Formula & Symmetry & System & Functional & Computed smallest direct gap [eV] \\
\hline
Cs2CaCl2I2 & I4/mmm & +3% [100] uniaxial strain & r2SCAN+D3(BJ)-ATM+SOC & 4.627 \\
1:2 ordered perovskite Ba3CaTa2O9 & - & +1.5% [1-100]/[11-20] shear strain & hybrid DFT (HSE06) & 4.979 \\